Computed values

Compound & Symmetry & Case & Theory & Remark & Result \\
\hline
Cs2TlPO4 & Imm2 & - & r2SCAN meta-GGA & - & calculated VBM–CBM gap 4.06 eV \\
Ni2In-type MnFeGe & P6_3/mmc, No. 194 & - & r2SCAN meta-GGA & doubtful: the cells may differ in a second way, such as a distortion that only some of them made, so their differences needn't come from the stated change & shortest bond length from Mn to its first coordination sphere 2.638 Å \\
BaAl2Sn2O8 & P-3, No. 147 & - & SevenNet-l3i5 (machine-learned potential) & - & G_H 23.47 GPa; Hill Young's modulus E_H 63.03 GPa; elastic stiffness coefficient c11 109.2 GPa; elastic stiffness coefficient c12 58.78 GPa; elastic stiffness coefficient c13 42.04 GPa; elastic stiffness coefficient c33 100.7 GPa \\
PbGeSi4N8 & I-4, No. 82 & applied [100]–[001] shear of +4.5% & GFN1-xTB (tight binding) & doubtful & directionally averaged hole effective mass (harmonic mean) 1.982 mₑ \\
WMo3Se8 & P-6m2 & - & vdW-DF2 & - & ΔE_f -0.53 eV atom⁻¹ \\
RuWO4 & Cmmm, No. 65 & - & LDA (VWN) & - & DOS near E_F (about ±0.2 eV) 0.488 states/eV per atom \\
FePt3Ni4 & Immm, No. 71 & - & PET-OMat-S (machine-learned potential) & - & G_H 94.82 GPa; Hill Young's modulus E_H 247.8 GPa; VRH Poisson's ratio 0.306; longitudinal acoustic velocity (polycrystalline average) 4.865 km s⁻¹; polycrystalline transverse sound velocity 2.570 km s⁻¹; Debye temperature from elastic constants 367.0 K \\
CO2 & Pbcn & at 4 GPa & B1WC & - & calculated lowest direct band-gap energy E_dir 8.374 eV \\
WMoS3Se & - & sheet, +1% uniaxial strain in its plane, at right angles to a shortest lattice vector & WC & - & conduction-band effective mass 0.38 mₑ \\
Pb2CdS3 & I4/mmm, No. 139 & (110) plane strained biaxially by +0.5% & DFT-LDA & - & elastic strain energy 0.588 meV per atom; mean in-plane stress (negative in compression) 0.807 GPa \\
Cd3SnS2Se2 & Pmm2, No. 25 & - & HSE06 hybrid DFT & - & DOS near E_F (about ±0.2 eV) 0.081 states/eV per atom \\
Zr2Ti2Si3GeTe4 & C2 & - & r2SCAN meta-GGA & - & DOS near E_F (about ±0.4 eV) 0.223 states/eV per atom \\
Ti4CoNi3Ge4 & I-42m & - & PET-OMat-S (machine-learned potential) & without LO-TO splitting & top zone-centre optical mode 296 cm^-1 \\
PbAl2SnO6 & Amm2, No. 38 & - & DFT (PBEsol) & - & ΔE_f -2.15 eV atom⁻¹ \\
HfWSi2C4 & P3m1, No. 156 & P3m1 site ordering, fraction of unlike pairs = 10% & r2SCAN meta-GGA & - & mass density 7.869 g/cm3; average nearest-neighbor distance 1.947 Å; lattice constant a 3.224 Å; c 21.88 Å \\
CsCl-type tin monotelluride & - & - & r2SCAN meta-GGA & - & DOS near E_F (about ±0.2 eV) 0.657 states/eV per atom; mean Fermi speed 7.451 10⁵ m/s \\
SnMo3Se6Te2 & P3m1, No. 156 & at p = 4.5 GPa & HSE06 hybrid DFT & - & DOS near E_F (about ±0.4 eV) 0.425 states/eV per atom \\
VCrMnGe & F-43m, No. 216 & - & WC & doubtful: it includes the strain energy of another functional's geometry & ΔE_f -0.21 eV atom⁻¹ \\
MgPd6Ga & P4/mmm, No. 123 & - & HSE06 hybrid DFT & doubtful: the k-mesh, or the interpolation on it, may be too coarse & elastic stiffness coefficient c33 168.3 GPa; elastic stiffness coefficient c44 72.29 GPa \\
Ti2CoMg & F-43m, No. 216 & - & PET-OMat-S (machine-learned potential) & without LO-TO splitting & top zone-centre optical mode 328 cm^-1 \\
Y2TiMoCSi2 & Cm, No. 8 & - & DFT-LDA & doubtful: it includes the strain energy of another functional's geometry & ΔE_f -0.66 eV atom⁻¹ \\
Mg5ZrTa3 & C2, No. 5 & - & DFT (PBEsol) & - & calculated VBM–CBM gap 0.00 eV \\
Mg6RuS6O2 & I4/mmm, No. 139 & - & TM & - & ΔE_f -1.38 eV atom⁻¹ \\
CuAgSc2S3Te & Cm, No. 8 & - & HSE06 hybrid DFT & - & atomic volume 24.7 Å³/atom \\